DFT results

Pb2Rb2Te3(1 1 0) slab [I213, #199] / r2SCAN+rVV10 / surface energy γ 0.3 J m-2
Sr3Si2 [P43212], (102) surface / r2SCAN / surface energy γ 0.7 J m-2
Mo3Mn3B8 [Pmm2], (110) surface / r2SCAN / surface energy γ 2.1 J m-2
C3GaTa4(0001) slab [P63/mmc, #194] / r2SCAN / surface energy γ 2.4 J m-2
monoclinic Cu2S3Si(1 1 0) slab / r2SCAN / surface energy γ 0.4 J m-2
Cu2MgSnTe4(1 2 1) slab [I-4, #82] / r2SCAN / surface energy γ 0.4 J m-2
Y16Mo15O48Te [P-1], (010) surface / r2SCAN+U / surface energy γ 1.4 J m-2
AlSbTeZn(0001) slab [R3m, #160] / r2SCAN+rVV10 / surface energy γ 0.2 J m-2
As4BeCdSn2(2 1 1) slab [I-4, #82] / r2SCAN+rVV10 / surface energy γ 0.8 J m-2
Ge3Ta5(3 1 0) slab [I4/mcm, #140] / r2SCAN+rVV10 / surface energy γ 2.5 J m-2
HfSi6Ta2(0 2 1) slab [C222, #21] / r2SCAN / surface energy γ 1.9 J m-2
NbO48Sr8Ta15(0 1 0) slab [P1, #1] / r2SCAN / surface energy γ 1.4 J m-2
IrTaTi4(0 0 1) slab [P4/mmm, #123] / r2SCAN / surface energy γ 2.0 J m-2
Mg3MnNi3O8(11-23) slab [R-3m, #166] / r2SCAN+U (remark: may be polar) / surface energy γ 1.9 J m-2
SiW2(1 1 2) slab [I4/mcm, #140] / r2SCAN / surface energy γ 2.6 J m-2
GeO4Zn2(1 1 2) slab [P4122, #91] / r2SCAN / surface energy γ 1.4 J m-2
orthorhombic IrSi(1 1 1) slab / LDA / surface energy γ 2.3 J m-2
pyrochlore O7Ti2Y2(1 1 0) slab / r2SCAN / surface energy γ 1.3 J m-2
BiCuSr(11-24) slab [P63/mmc, #194] / r2SCAN / surface energy γ 0.6 J m-2
RhRuSc2(2 1 1) slab [Fm-3m, #225] / r2SCAN+rVV10 / surface energy γ 2.5 J m-2
Ag8In7Se8TcTe8(0 2 1) slab [C2, #5] / r2SCAN / surface energy γ 0.3 J m-2
Bi2CaO4(0 0 1) slab [C2/m, #12] / r2SCAN / surface energy γ 0.3 J m-2
cubic BaO3Zr(1 0 0) slab / r2SCAN / surface energy γ 1.2 J m-2
NaInSe2 [R-3m], (21-34) surface / r2SCAN / surface energy γ 0.4 J m-2
Ag2BeGeS4(1 0 1) slab [I-4, #82] / r2SCAN / surface energy γ 0.5 J m-2
CuNiSc(0 2 1) slab [Cmcm, #63], without spin polarization / r2SCAN / surface energy γ 1.7 J m-2
CdCu2In2Se5(0 1 0) slab [Cm, #8] / r2SCAN / surface energy γ 0.5 J m-2
AgAlSe4Zn2(0 0 1) slab [I-42m, #121] / r2SCAN / surface energy γ 0.5 J m-2
C49 Si2Zr(0 2 1) slab / r2SCAN / surface energy γ 1.4 J m-2
AgAl4InSe8(0 0 1) slab [C2, #5] / r2SCAN / surface energy γ 0.5 J m-2
S2Ta3(0 1 0) slab [Aem2, #39] / r2SCAN / surface energy γ 0.2 J m-2
Ba4BiS2(1 3 0) slab [Cmcm, #63] / r2SCAN+rVV10 / surface energy γ 0.5 J m-2